Relaxed structures from a DFT study of HCOO adsorbed on Mo(110) precovered with 1.7 (CH3)3CN per nm²

They can include metastable forms and reference structures, such as a clean host or a free molecule. Learned potentials proposed many of the starting structures, and made any amorphous part.

A slab (C13H28Mo100N3O2), relaxed in rev-vdW-DF2 with the first 50 atoms held:
146
Lattice="13.6343 0 0 -4.5448 12.8545 0 0 0 25" pbc="T T F"
Mo 0 0 6
Mo 2.727 0 6
Mo 5.454 0 6
Mo 8.181 0 6
Mo 10.907 0 6
Mo -0.909 2.571 6
Mo 1.818 2.571 6
Mo 4.545 2.571 6
Mo 7.272 2.571 6
Mo 9.998 2.571 6
Mo -1.818 5.142 6
Mo 0.909 5.142 6
Mo 3.636 5.142 6
Mo 6.363 5.142 6
Mo 9.089 5.142 6
Mo -2.727 7.713 6
Mo 0 7.713 6
Mo 2.727 7.713 6
Mo 5.454 7.713 6
Mo 8.181 7.713 6
Mo -3.636 10.284 6
Mo -0.909 10.284 6
Mo 1.818 10.284 6
Mo 4.545 10.284 6
Mo 7.272 10.284 6
Mo 0.909 1.286 8.226
Mo 3.636 1.286 8.226
Mo 6.363 1.286 8.226
Mo 9.089 1.286 8.226
Mo 11.816 1.286 8.226
Mo 0 3.856 8.226
Mo 2.727 3.856 8.226
Mo 5.454 3.856 8.226
Mo 8.181 3.856 8.226
Mo 10.907 3.856 8.226
Mo -0.909 6.427 8.226
Mo 1.818 6.427 8.226
Mo 4.545 6.427 8.226
Mo 7.272 6.427 8.226
Mo 9.999 6.427 8.226
Mo -1.818 8.998 8.226
Mo 0.909 8.998 8.226
Mo 3.636 8.998 8.226
Mo 6.363 8.998 8.226
Mo 9.089 8.998 8.226
Mo -2.727 11.569 8.226
Mo 0 11.569 8.226
Mo 2.727 11.569 8.226
Mo 5.454 11.569 8.226
Mo 8.181 11.569 8.226
Mo 0.007 0.022 10.431
Mo 8.215 0.004 10.425
Mo 1.803 2.569 10.427
Mo 10.005 2.555 10.43
Mo 0.004 7.701 10.402
Mo 5.434 7.71 10.381
Mo 2.731 0.002 10.452
Mo 4.541 2.571 10.466
Mo 7.285 2.563 10.451
Mo 12.716 2.578 10.47
Mo 0.906 5.142 10.479
Mo 3.641 5.131 10.473
Mo 6.364 5.144 10.466
Mo 9.097 5.135 10.466
Mo 11.801 5.146 10.477
Mo 2.719 7.71 10.482
Mo 8.16 7.719 10.468
Mo 10.901 7.721 10.467
Mo -0.901 10.275 10.46
Mo 1.815 10.295 10.462
Mo 4.553 10.284 10.483
Mo 7.274 10.286 10.494
Mo 9.985 10.287 10.472
Mo 6.37 12.843 10.477
Mo 0.927 12.852 10.466
Mo 0.943 1.32 12.575
Mo 3.653 1.295 12.581
Mo 6.384 1.28 12.575
Mo 9.122 1.279 12.58
Mo 11.828 1.317 12.599
Mo 0.096 3.818 12.609
Mo 5.505 3.818 12.645
Mo 8.185 3.848 12.58
Mo 4.54 6.402 12.63
Mo 7.282 6.378 12.585
Mo 1.711 6.47 12.615
Mo 9.941 6.468 12.64
Mo 3.63 8.89 12.577
Mo 6.311 8.892 12.627
Mo -1.815 9.022 12.562
Mo -2.673 11.597 12.569
Mo 2.759 11.555 12.636
Mo 8.236 11.671 12.61
Mo 2.743 3.867 12.667
Mo 10.924 3.873 12.658
Mo -0.917 6.441 12.656
Mo 0.887 8.983 12.652
Mo 9.117 9.053 12.685
Mo -0.009 11.594 12.654
Mo 5.409 11.562 12.683
N 4.153 4.787 13.933
N 11.303 5.514 13.931
N 1.376 10.607 13.917
O 6.109 10.261 14.279
O 8.456 10.322 14.307
C 7.297 9.611 14.507
H 3.046 9.002 15.285
C 4.121 4.869 15.424
C 11.325 5.469 15.425
H 2.509 6.336 15.401
H 7.298 9.026 15.438
C 1.488 10.523 15.406
H 10.623 3.401 15.545
H -0.567 4.16 15.483
H 5.023 6.859 15.502
H 0.532 8.564 15.527
H 3.672 10.674 15.456
H 1.961 4.641 15.576
H 9.32 4.621 15.59
H 6.2 5.518 15.586
H -0.179 5.904 15.568
H 9.894 7.105 15.626
H -2.036 7.627 15.624
H 2.065 12.616 15.627
H 3.623 2.759 15.672
H 5.373 3.099 15.683
H -0.598 9.939 15.678
H 0.308 12.329 15.731
C 2.876 9.982 15.775
C 10.346 4.399 15.927
C -0.892 5.132 15.899
C 2.74 5.361 15.871
C 5.2 5.848 15.911
C 0.407 9.577 15.948
C 4.39 3.476 16.009
C 10.909 6.842 15.972
C 1.296 11.923 16.005
H 2.963 9.829 16.863
H 10.353 4.359 17.027
H -0.851 5.064 16.998
H 2.702 5.491 16.965
H 5.19 5.913 17.011
H 0.474 9.505 17.045
H 4.377 3.514 17.11
H 10.909 6.832 17.073
H 1.366 11.882 17.103

A slab (C13H28Mo100N3O2), relaxed in rev-vdW-DF2 with the first 50 atoms held:
146
Lattice="13.6343 0 0 -4.5448 12.8545 0 0 0 25" pbc="T T F"
Mo 0 0 6
Mo 2.727 0 6
Mo 5.454 0 6
Mo 8.181 0 6
Mo 10.907 0 6
Mo -0.909 2.571 6
Mo 1.818 2.571 6
Mo 4.545 2.571 6
Mo 7.272 2.571 6
Mo 9.998 2.571 6
Mo -1.818 5.142 6
Mo 0.909 5.142 6
Mo 3.636 5.142 6
Mo 6.363 5.142 6
Mo 9.089 5.142 6
Mo -2.727 7.713 6
Mo 0 7.713 6
Mo 2.727 7.713 6
Mo 5.454 7.713 6
Mo 8.181 7.713 6
Mo -3.636 10.284 6
Mo -0.909 10.284 6
Mo 1.818 10.284 6
Mo 4.545 10.284 6
Mo 7.272 10.284 6
Mo 0.909 1.286 8.226
Mo 3.636 1.286 8.226
Mo 6.363 1.286 8.226
Mo 9.089 1.286 8.226
Mo 11.816 1.286 8.226
Mo 0 3.856 8.226
Mo 2.727 3.856 8.226
Mo 5.454 3.856 8.226
Mo 8.181 3.856 8.226
Mo 10.907 3.856 8.226
Mo -0.909 6.427 8.226
Mo 1.818 6.427 8.226
Mo 4.545 6.427 8.226
Mo 7.272 6.427 8.226
Mo 9.999 6.427 8.226
Mo -1.818 8.998 8.226
Mo 0.909 8.998 8.226
Mo 3.636 8.998 8.226
Mo 6.363 8.998 8.226
Mo 9.089 8.998 8.226
Mo -2.727 11.569 8.226
Mo 0 11.569 8.226
Mo 2.727 11.569 8.226
Mo 5.454 11.569 8.226
Mo 8.181 11.569 8.226
Mo -0.894 2.594 10.409
Mo 7.298 2.565 10.424
Mo 0.895 5.139 10.425
Mo 6.369 5.134 10.449
Mo 9.088 5.126 10.417
Mo -0.905 10.274 10.404
Mo 4.521 10.286 10.402
Mo 5.454 0.005 10.472
Mo 8.188 0.005 10.495
Mo 10.914 0.002 10.494
Mo 13.626 0.013 10.477
Mo 1.825 2.569 10.454
Mo 4.561 2.563 10.467
Mo 10.013 2.559 10.474
Mo 3.629 5.136 10.467
Mo 11.805 5.151 10.474
Mo -0.002 7.713 10.48
Mo 2.728 7.704 10.475
Mo 5.448 7.712 10.462
Mo 8.187 7.705 10.456
Mo 10.895 7.716 10.472
Mo -3.64 10.293 10.464
Mo 1.813 10.284 10.484
Mo 7.259 10.296 10.463
Mo -1.813 12.847 10.468
Mo 6.354 8.93 12.548
Mo 0.948 1.293 12.602
Mo 6.38 1.269 12.646
Mo 11.889 1.356 12.637
Mo 5.466 3.845 12.576
Mo 8.207 3.838 12.564
Mo 0.032 3.865 12.561
Mo 2.745 3.851 12.578
Mo 10.915 3.939 12.569
Mo -0.809 6.392 12.611
Mo 7.274 6.409 12.577
Mo 3.606 8.971 12.649
Mo 9.037 9.032 12.636
Mo 0.808 9.054 12.623
Mo -0.022 11.546 12.648
Mo 2.781 11.483 12.636
Mo 5.36 11.461 12.616
Mo -2.742 11.59 12.566
Mo 3.623 1.295 12.66
Mo 9.07 1.322 12.68
Mo 1.825 6.434 12.661
Mo 4.584 6.388 12.652
Mo 10.001 6.447 12.651
Mo -1.826 9.013 12.655
Mo 8.133 11.516 12.686
N 5.014 0.304 13.927
N 3.23 7.345 13.941
N 10.392 8.073 13.929
O 10.535 1.106 14.282
O 6.714 11.728 14.294
C 11.541 0.205 14.516
H 2.076 11.504 15.308
C 5.111 0.219 15.416
C 3.197 7.425 15.432
C 10.41 8.035 15.423
H 1.62 8.931 15.409
H 7.296 0.3 15.494
H 12.084 0.385 15.453
H 9.765 5.949 15.545
H -1.45 6.773 15.494
H 4.156 9.39 15.509
H -0.457 11.149 15.535
H 5.757 2.292 15.635
H 8.429 7.133 15.583
H 1.032 7.249 15.576
H 5.291 8.017 15.605
H -1.106 8.526 15.572
H 8.931 9.632 15.612
H -3.012 10.2 15.617
H 3.992 2.066 15.731
H 2.646 5.327 15.671
H 4.404 5.624 15.689
H -1.54 12.561 15.67
C 1.931 12.487 15.801
C 9.459 6.939 15.924
C -1.801 7.738 15.904
C 1.827 7.948 15.877
C 4.299 8.376 15.922
C 4.963 1.627 16.011
C 3.429 6.023 16.014
C 9.951 9.397 15.962
C -0.551 12.167 15.952
H 2 12.326 16.889
H 9.463 6.902 17.024
H -1.763 7.676 17.003
H 1.789 8.075 16.97
H 4.285 8.445 17.021
H 5.027 1.587 17.11
H 3.413 6.059 17.114
H 9.945 9.391 17.064
H -0.497 12.098 17.05

A slab (C13H28Mo100N3O2), relaxed in rev-vdW-DF2 with the first 50 atoms held:
146
Lattice="13.6343 0 0 -4.5448 12.8545 0 0 0 25" pbc="T T F"
Mo 0 0 6
Mo 2.727 0 6
Mo 5.454 0 6
Mo 8.181 0 6
Mo 10.907 0 6
Mo -0.909 2.571 6
Mo 1.818 2.571 6
Mo 4.545 2.571 6
Mo 7.272 2.571 6
Mo 9.998 2.571 6
Mo -1.818 5.142 6
Mo 0.909 5.142 6
Mo 3.636 5.142 6
Mo 6.363 5.142 6
Mo 9.089 5.142 6
Mo -2.727 7.713 6
Mo 0 7.713 6
Mo 2.727 7.713 6
Mo 5.454 7.713 6
Mo 8.181 7.713 6
Mo -3.636 10.284 6
Mo -0.909 10.284 6
Mo 1.818 10.284 6
Mo 4.545 10.284 6
Mo 7.272 10.284 6
Mo 0.909 1.286 8.226
Mo 3.636 1.286 8.226
Mo 6.363 1.286 8.226
Mo 9.089 1.286 8.226
Mo 11.816 1.286 8.226
Mo 0 3.856 8.226
Mo 2.727 3.856 8.226
Mo 5.454 3.856 8.226
Mo 8.181 3.856 8.226
Mo 10.907 3.856 8.226
Mo -0.909 6.427 8.226
Mo 1.818 6.427 8.226
Mo 4.545 6.427 8.226
Mo 7.272 6.427 8.226
Mo 9.999 6.427 8.226
Mo -1.818 8.998 8.226
Mo 0.909 8.998 8.226
Mo 3.636 8.998 8.226
Mo 6.363 8.998 8.226
Mo 9.089 8.998 8.226
Mo -2.727 11.569 8.226
Mo 0 11.569 8.226
Mo 2.727 11.569 8.226
Mo 5.454 11.569 8.226
Mo 8.181 11.569 8.226
Mo -0.894 2.594 10.409
Mo 7.298 2.565 10.425
Mo 0.895 5.139 10.425
Mo 6.369 5.134 10.448
Mo 9.087 5.126 10.417
Mo -0.905 10.274 10.404
Mo 4.52 10.285 10.402
Mo 5.453 0.005 10.472
Mo 8.188 0.006 10.495
Mo 10.914 0.002 10.493
Mo 13.626 0.013 10.477
Mo 1.825 2.569 10.454
Mo 4.561 2.563 10.467
Mo 10.013 2.559 10.474
Mo 3.629 5.136 10.467
Mo 11.805 5.15 10.474
Mo -0.002 7.713 10.48
Mo 2.729 7.704 10.476
Mo 5.448 7.712 10.462
Mo 8.187 7.705 10.456
Mo 10.894 7.716 10.472
Mo -3.64 10.293 10.464
Mo 1.813 10.284 10.484
Mo 7.26 10.296 10.463
Mo -1.813 12.847 10.468
Mo 6.354 8.93 12.547
Mo 0.949 1.293 12.602
Mo 6.38 1.268 12.646
Mo 11.889 1.355 12.637
Mo 5.466 3.844 12.576
Mo 8.207 3.838 12.564
Mo 0.032 3.864 12.562
Mo 2.744 3.851 12.578
Mo 10.916 3.938 12.569
Mo -0.81 6.392 12.61
Mo 7.275 6.409 12.577
Mo 3.606 8.972 12.65
Mo 9.038 9.032 12.637
Mo 0.808 9.053 12.621
Mo -0.023 11.547 12.648
Mo 2.78 11.483 12.636
Mo 5.36 11.461 12.615
Mo -2.742 11.59 12.566
Mo 3.623 1.296 12.66
Mo 9.07 1.322 12.681
Mo 1.826 6.434 12.663
Mo 4.585 6.389 12.652
Mo 10.001 6.447 12.651
Mo -1.826 9.013 12.655
Mo 8.133 11.515 12.687
N 5.012 0.304 13.927
N 3.231 7.345 13.94
N 10.394 8.072 13.929
O 10.535 1.105 14.282
O 6.713 11.727 14.294
C 11.541 0.203 14.516
H 2.007 11.444 15.311
C 5.109 0.22 15.417
C 3.207 7.426 15.432
C 10.415 8.032 15.423
H 1.505 8.788 15.433
H 7.295 0.214 15.486
H 12.084 0.383 15.453
H 9.783 5.942 15.543
H -1.44 6.778 15.489
H 3.985 9.47 15.492
H -0.532 11.192 15.543
H 5.836 2.267 15.627
H 1.065 7.061 15.591
H 8.439 7.116 15.584
H 5.241 8.206 15.588
H -1.102 8.532 15.569
H 8.926 9.619 15.615
H -3.021 10.198 15.619
H 4.064 2.11 15.732
H 2.853 5.287 15.684
H 4.577 5.744 15.671
H -1.561 12.645 15.673
C 1.905 12.434 15.8
C 9.47 6.929 15.923
C -1.794 7.741 15.901
C 1.8 7.824 15.891
C 4.222 8.475 15.909
C 5.018 1.634 16.008
C 3.574 6.053 16.011
C 9.948 9.391 15.964
C -0.587 12.214 15.957
H 1.973 12.277 16.888
H 9.476 6.891 17.024
H -1.754 7.679 17
H 1.762 7.94 16.986
H 4.208 8.551 17.007
H 5.086 1.594 17.107
H 3.577 6.091 17.112
H 9.943 9.383 17.066
H -0.536 12.148 17.055

A slab (C13H28Mo100N3O2), relaxed in rev-vdW-DF2 with the first 50 atoms held:
146
Lattice="13.6343 0 0 -4.5448 12.8545 0 0 0 25" pbc="T T F"
Mo 0 0 6
Mo 2.727 0 6
Mo 5.454 0 6
Mo 8.181 0 6
Mo 10.907 0 6
Mo -0.909 2.571 6
Mo 1.818 2.571 6
Mo 4.545 2.571 6
Mo 7.272 2.571 6
Mo 9.998 2.571 6
Mo -1.818 5.142 6
Mo 0.909 5.142 6
Mo 3.636 5.142 6
Mo 6.363 5.142 6
Mo 9.089 5.142 6
Mo -2.727 7.713 6
Mo 0 7.713 6
Mo 2.727 7.713 6
Mo 5.454 7.713 6
Mo 8.181 7.713 6
Mo -3.636 10.284 6
Mo -0.909 10.284 6
Mo 1.818 10.284 6
Mo 4.545 10.284 6
Mo 7.272 10.284 6
Mo 0.909 1.286 8.226
Mo 3.636 1.286 8.226
Mo 6.363 1.286 8.226
Mo 9.089 1.286 8.226
Mo 11.816 1.286 8.226
Mo 0 3.856 8.226
Mo 2.727 3.856 8.226
Mo 5.454 3.856 8.226
Mo 8.181 3.856 8.226
Mo 10.907 3.856 8.226
Mo -0.909 6.427 8.226
Mo 1.818 6.427 8.226
Mo 4.545 6.427 8.226
Mo 7.272 6.427 8.226
Mo 9.999 6.427 8.226
Mo -1.818 8.998 8.226
Mo 0.909 8.998 8.226
Mo 3.636 8.998 8.226
Mo 6.363 8.998 8.226
Mo 9.089 8.998 8.226
Mo -2.727 11.569 8.226
Mo 0 11.569 8.226
Mo 2.727 11.569 8.226
Mo 5.454 11.569 8.226
Mo 8.181 11.569 8.226
Mo -0.008 0.022 10.402
Mo -1.809 5.138 10.404
Mo 6.364 5.139 10.448
Mo 3.631 5.156 10.427
Mo 5.436 7.691 10.407
Mo 1.835 10.295 10.413
Mo 3.655 12.835 10.428
Mo 0.919 12.851 10.448
Mo 2.724 0.004 10.463
Mo -0.909 2.574 10.48
Mo 1.827 2.574 10.477
Mo 4.547 2.578 10.466
Mo 7.283 2.559 10.466
Mo 9.993 2.567 10.475
Mo 0.907 5.145 10.484
Mo 9.099 5.141 10.465
Mo -0.009 7.722 10.468
Mo 2.714 7.722 10.472
Mo 8.167 7.718 10.478
Mo 10.898 7.714 10.467
Mo -0.899 10.279 10.456
Mo 4.561 10.274 10.475
Mo 7.272 10.277 10.495
Mo 9.985 10.289 10.469
Mo 6.362 12.844 10.497
Mo -2.667 11.599 12.548
Mo 3.693 1.266 12.65
Mo 6.374 1.279 12.576
Mo 11.917 1.258 12.625
Mo 5.464 3.841 12.576
Mo -0.09 3.929 12.621
Mo 8.15 3.868 12.647
Mo 1.879 6.345 12.622
Mo 4.545 6.398 12.556
Mo 7.274 6.392 12.597
Mo 9.976 6.435 12.566
Mo 6.322 8.906 12.636
Mo -1.862 9.023 12.649
Mo 0.89 8.995 12.638
Mo 3.56 8.966 12.565
Mo 0.021 11.568 12.575
Mo 2.754 11.551 12.564
Mo 8.257 11.691 12.623
Mo 0.936 1.322 12.655
Mo 9.115 1.274 12.654
Mo 2.718 3.855 12.662
Mo 10.91 3.876 12.652
Mo -0.928 6.419 12.652
Mo 9.131 9.058 12.694
Mo 5.415 11.574 12.688
N 2.342 2.218 13.942
N 9.527 2.915 13.928
N -0.474 8.062 13.927
O 6.103 10.259 14.284
O 8.448 10.324 14.299
C 7.288 9.612 14.518
H 1.128 6.42 15.344
H 11.212 1.425 15.421
C 2.313 2.269 15.435
C 9.559 2.845 15.421
C -0.389 7.984 15.417
H 8.72 0.828 15.515
H 0.576 3.584 15.463
H 3.03 4.332 15.536
H -1.394 6.051 15.532
H 1.794 8.076 15.503
H 7.299 9.039 15.454
H 3.726 0.618 15.642
H 0.182 1.843 15.576
H 7.503 2.132 15.592
H 4.323 3.104 15.608
H 11.711 3.14 15.556
H 9.978 4.975 15.642
H -2.494 7.454 15.648
H 0.234 10.065 15.631
H 2.015 0.117 15.652
H 8.244 4.569 15.673
H -1.53 9.821 15.711
C 0.975 7.41 15.819
C 8.514 1.836 15.915
C 10.955 2.404 15.87
C 0.895 2.618 15.898
C 3.296 3.337 15.933
C -1.504 7.07 15.944
C 2.717 0.896 15.99
C 9.244 4.234 15.994
C -0.557 9.393 16.003
H 1.039 7.272 16.91
H 8.528 1.778 17.015
H 11.002 2.295 16.966
H 0.85 2.704 16.995
H 3.279 3.389 17.033
H -1.465 7.006 17.043
H 2.722 0.916 17.091
H 9.267 4.208 17.095
H -0.504 9.359 17.102
